Simulation summary

Task: estimate the DFT-HSE06 result for vanadium on the lanthanum site in hexagonal La2O3 [P-3m1] (charge +1, spin 1/2, about Cs symmetry, nucleus: O with 1 V at 1.86 Å and 3 La at 2.56 to 2.62 Å, 1.86 Å from the atom with the most spin).
Answer: isotropic ¹⁷O hyperfine coupling a -0.50 MHz, axial ¹⁷O hyperfine coupling b (A∥ = a + 2b) -9.42 MHz, quadrupole coupling eQVzz/h of ¹⁷O -1.81 MHz, field-gradient asymmetry η 0.88, net spin on the atom (in its Voronoi cell) 0.042 electrons and net p spin on the atom (in its PAW sphere) 0.024 electrons

Q: What does r²SCAN on HSE06 geometries give for Ga(Al)-Ga(Al) in alpha-Al2O3 [R-3c] (charge +1, spin 1/2, about C1 symmetry, nucleus: O with 3 Al at 1.85 to 2.01 Å and 1 Ga at 1.89 Å, 2.89 Å from the atom with the most spin) (remark: in a test radical the isotropic part was over 25% off the all-electron value)?
A: The isotropic ¹⁷O hyperfine coupling a is -1.63 MHz and the axial ¹⁷O hyperfine coupling b (A∥ = a + 2b) is -4.82 MHz.

Task: estimate the DFT-HSE06 result for Y on Hf's site in HfO2 [Pca21] (charge 0, spin 1/2, about C1 symmetry, nucleus: O with 2 Hf at 2.02 to 2.13 Å and 1 Y at 2.43 Å, 2.34 Å from the atom with the most spin) (remark: a lower, rearranged state exists; the defect's images may have set the spin's place; the electron may be partly the host's own).
Answer: isotropic ¹⁷O hyperfine coupling a -41.9 MHz, axial ¹⁷O hyperfine coupling b (A∥ = a + 2b) -59.1 MHz, quadrupole coupling eQVzz/h of ¹⁷O -6.08 MHz, field-gradient asymmetry η 0.49, net spin on the atom (in its Voronoi cell) 0.367 electrons and net s spin on the atom (in its PAW sphere) 0.008 electrons

Q: What does DD-PBE0 on HSE06 geometries give for Pd(Mg) in B1 MgO (charge -1, spin 1/2, about D4h symmetry, nucleus: O with 5 Mg at 1.99 to 2.12 Å and 1 Pd at 2.24 Å, 2.24 Å from the atom with the most spin, mean of 4 alike)?
A: The isotropic ¹⁷O hyperfine coupling a is -46.3 MHz, the axial ¹⁷O hyperfine coupling b (A∥ = a + 2b) is -9.62 MHz, the quadrupole coupling eQVzz/h of ¹⁷O is -1.13 MHz and the net spin on the atom (in its Voronoi cell) is 0.053 electrons.